formula; case; theory; remark; total energy of the corresponding bulk phase relative to the bulk m-phase (P21/c) [meV per cation]
freestanding (100)-oriented tetragonal HfO₂ (P42/nmc) thin film with a thickness of 3 cation layers; Miller indices referred to a 3.6 × 3.6 × 5.2 Å cell, clean surface; r2SCAN on r2SCAN+rVV10 geometries; not checked against measurements; 147.5